First-principles data

* monoclinic WP2: r2SCAN+rVV10 DOS within ~0.2 eV of E_F 0.260 states/eV per atom
* CoPdNi2 (I-4m2, no. 119): EAM (force field) Hill shear modulus 56.90 GPa, Young's modulus E in the Hill approximation 152.6 GPa, second-order elastic constant C11 198.2 GPa, second-order elastic constant C12 143.1 GPa, second-order elastic constant C13 138.8 GPa, second-order elastic constant C33 205.1 GPa
* ordered Ga0.5Al0.5N (Cm, no. 8), +2% isotropic strain within the (010) plane: DFT (PBE) unit cell dimension a 11.89 Å, length of lattice vector b 3.140 Å, lattice parameter c 5.600 Å, mass per unit volume 4.494 g/cc, average nearest-neighbour interatomic distance 1.935 Å, shortest center-to-vertex distance in the Ga coordination polyhedron 1.967 Å
* Hf2Zr3NbN6 (P3m1, no. 156): PET-OMat-S (machine-learned potential) Hill shear modulus 140.1 GPa, Young's modulus E in the Hill approximation 353.5 GPa, second-order elastic constant C11 457.8 GPa, second-order elastic constant C12 144.0 GPa, second-order elastic constant C13 134.0 GPa, second-order elastic constant C33 482.5 GPa